First-principles data

We ran r2SCAN molecular dynamics on the recoil ejection of C from the surface of 4H-polytype SiC(0001) with a full layer of H, one on each top Si atom (19.71 eV primary knock-on atom C, 2.10 Å deeper than the outermost atom, 4 C–Si bonds to the slab, directed along the normal toward vacuum, 0.98 nm² cell, 0 K, one simulation) and found that its spin moment inside the atomic spheres of the carbon at 3.08 fs is 0.00 μB, its spin moment inside the atomic spheres of the carbon at 6.42 fs is 0.00 μB, its spin moment inside the atomic spheres of the carbon at 9.5 fs is 0.23 μB, its spin moment inside the atomic spheres of the carbon at 13.89 fs is 0.46 μB, its spin moment inside the atomic spheres of the carbon at 18.87 fs is 0.50 μB and its spin moment inside the atomic spheres of the carbon at 25.56 fs is 0.77 μB.